Calculated properties

r2SCAN meta-GGA gives Hf2CN in R-3m a density of states within about 0.2 eV of the Fermi level of 0.207 states/eV per atom and a mean Fermi velocity of 9.602 10⁵ m/s.

DFT (PBEsol) predicts that Si-site Mg (site 1 of 7) in ordered Ge0.125Si0.875 in R3m (on 1 of 28 sublattice sites) (remark: doubtful) has a net spin moment of the cell of 0.124 μB and a largest spin moment on one atom of 0.011 μB.

DFT (PBEsol) predicts that ordered MnSi0.5Ge0.5(100) surface in P21 (4.6 Å slab) has a work function of 4.48 eV.

DFT (PBEsol) gives ordered Cd0.5Hg0.5S(11-20) surface in R3m (6.2 Å slab) a mean distance to the nearest neighbour of 2.475 Å, a distance between the film's outermost nuclei of 4.486 Å and a shortest distance between two atoms of 2.448 Å.